Calculated properties

Crystal	System	Method	Remark	Static dielectric tensor component ε11 = ε22 at constant strain (3 ∥ c)	ε33^S (static)
wurtzite-phase Zn0.67Mg0.33O in which sulfur occupies 4.17% of the anion positions	cell and ions relaxed to zero stress, single Zn32Mg16O46S2 SQS cell	HSE06	not checked against measurements	7.22	8.30
wurtzite Al0.75Sc0.25N alloyed with Ca and Zr at 4.17% and 4.17% of the cation sites, respectively	cell and ions relaxed to zero stress, single Al32Sc12Zr2Ca2N48 SQS cell	r2SCAN	-	9.66	13.08
wurtzite Al0.75Sc0.25N with Si on 6.25% of the cation sites and compensating vacancies on 2.08% of the cation sites	(0001) film at 0% biaxial strain, one quasi-random Al32Sc12Si3N48 cell	LDA	not checked against measurements	9.62	12.93
wurtzite AlN with Ca on 12.5% of the cation sites and Ge on 12.5% of the cation sites	stress-free, one quasi-random Al36Ca6Ge6N48 cell	r2SCAN+rVV10	-	8.85	9.88
wurtzite-structure ZnO with 33.3% of its cation sites occupied by Ca	cell and ions relaxed to zero stress, single Zn32Ca16O48 SQS cell	r2SCAN+rVV10	not checked against measurements	8.25	10.86
wurtzite GaN alloyed with Mg and Hf at 12.5% and 12.5% of the cation sites, respectively	cell and ions relaxed to zero stress, single Ga36Mg6Hf6N48 SQS cell	PBEsol	not checked against measurements	10.64	13.02
wurtzite-type Al0.75Sc0.25N containing Ge at 12.5% of cation sites and charge-balancing cation vacancies at 4.17% of cation sites	cell and ions relaxed to zero stress, single Al28Sc12Ge6N48 SQS cell	PBEsol	-	10.11	15.27
wurtzite-structure AlN with 2.08% of its cation sites occupied by B	cell and ions relaxed to zero stress, single Al47BN48 SQS cell	PBEsol	-	8.35	9.87
wurtzite AlN with In on 33.3% of the cation sites	(0001) film at +3% biaxial strain, one quasi-random Al32In16N48 cell	PBEsol	not checked against measurements	10.48	12.04
wurtzite AlN with La on 16.7% of the cation sites	stress-free, one quasi-random Al40La8N48 cell	LDA	-	11.71	13.69
wurtzite AlN alloyed with Ga and Gd at 16.7% and 16.7% of the cation sites, respectively	cell and ions relaxed to zero stress, single Al32Ga8Gd8N48 SQS cell	r2SCAN	-	9.80	11.63
wurtzite GaN with substitutional Zn (4.17% of cations) and substitutional O (4.17% of anions)	cell and ions relaxed to zero stress, single Ga46Zn2N46O2 SQS cell	r2SCAN+rVV10	not checked against measurements	9.61	10.61
wurtzite-structure AlN with 8.33% of its cation sites occupied by In	(0001) epitaxial film, 0% biaxial strain, alloy modeled by one Al44In4N48 SQS	r2SCAN	not checked against measurements	8.09	9.49
wurtzite-structure GaN with 16.7% of its cation sites occupied by B	(0001) epitaxial film, +1% biaxial strain, alloy modeled by one Ga40B8N48 SQS	r2SCAN+rVV10	not checked against measurements; linear only in small fields	10.67	13.85
wurtzite-type AlN containing Zr at 6.25% of cation sites and charge-balancing cation vacancies at 2.08% of cation sites	(0001) epitaxial film, -1% biaxial strain, alloy modeled by one Al44Zr3N48 SQS	PBEsol	not checked against measurements	8.75	12.53
wurtzite-type Zn0.67Mg0.33O containing Ti at 2.08% of cation sites and charge-balancing cation vacancies at 2.08% of cation sites	cell and ions relaxed to zero stress, single Zn30Mg16TiO48 SQS cell	PBEsol	not checked against measurements	8.19	9.52
wurtzite AlN alloyed with In and Y at 4.17% and 4.17% of the cation sites, respectively	cell and ions relaxed to zero stress, single Al44In2Y2N48 SQS cell	HSE06	-	8.19	9.78
wurtzite-structure GaN with 8.33% of its cation sites occupied by Dy	cell and ions relaxed to zero stress, single Ga44Dy4N48 SQS cell	LDA	not checked against measurements	10.27	11.68
wurtzite-structure GaN with 16.7% of its cation sites occupied by Lu	(0001) epitaxial film, 0% biaxial strain, alloy modeled by one Ga40Lu8N48 SQS	LDA	not checked against measurements	10.27	11.88
wurtzite GaN alloyed with Zn and Si at 8.33% and 8.33% of the cation sites, respectively	(0001) epitaxial film, +2% biaxial strain, alloy modeled by one Ga40Zn4Si4N48 SQS	PBEsol	not checked against measurements	11.19	11.88
wurtzite AlN with Hf on 6.25% of the cation sites and compensating vacancies on 2.08% of the cation sites	(0001) film at +3% biaxial strain, one quasi-random Al44Hf3N48 cell	LDA	not checked against measurements	9.06	11.80
wurtzite-structure AlN with 25% of its cation sites occupied by Sc	(0001) epitaxial film, -3% biaxial strain, alloy modeled by one Al36Sc12N48 SQS	r2SCAN	not checked against measurements	8.79	10.62
wurtzite-structure AlN with 25% of its cation sites occupied by B	cell and ions relaxed to zero stress, single Al36B12N48 SQS cell	r2SCAN+rVV10	-	8.80	11.80
wurtzite GaN alloyed with Sr and Ge at 16.7% and 16.7% of the cation sites, respectively	cell and ions relaxed to zero stress, single Ga32Sr8Ge8N48 SQS cell	PBEsol	not checked against measurements; linear only in small fields	12.43	15.75
wurtzite Al0.75Sc0.25N with Zn on 8.33% of the cation sites and Ti on 8.33% of the cation sites	stress-free, one quasi-random Al28Sc12Ti4Zn4N48 cell	LDA	-	10.47	15.05
wurtzite Al0.67Sc0.33N with Mg on 2.08% of the cation sites and O on 2.08% of the anion sites	stress-free, one quasi-random Al31Sc16MgN47O cell	r2SCAN	-	9.42	12.99
wurtzite-structure GaN with 33.3% of its cation sites occupied by Gd	cell and ions relaxed to zero stress, single Ga32Gd16N48 SQS cell	LDA	not checked against measurements	12.24	15.30
Zn-doped wurtzite Al0.75Sc0.25N with 12.5% cation substitution and compensating N vacancies on 4.17% of N sites	cell and ions relaxed to zero stress, single Al30Sc12Zn6N46 SQS cell	PBEsol	-	10.20	14.88
wurtzite-structure GaN with 8.33% of its cation sites occupied by Y	(0001) epitaxial film, -1% biaxial strain, alloy modeled by one Ga44Y4N48 SQS	LDA	not checked against measurements	10.08	11.52
wurtzite GaN with Y on 25% of the cation sites	stress-free, one quasi-random Ga36Y12N48 cell	LDA	not checked against measurements	11.37	14.09
wurtzite GaN alloyed with Mg and Si at 8.33% and 8.33% of the cation sites, respectively	(0001) epitaxial film, -2% biaxial strain, alloy modeled by one Ga40Mg4Si4N48 SQS	PBEsol	not checked against measurements	9.61	11.00
wurtzite-structure GaN with 33.3% of its cation sites occupied by Lu	(0001) epitaxial film, -3% biaxial strain, alloy modeled by one Ga32Lu16N48 SQS	r2SCAN+rVV10	not checked against measurements	10.09	11.60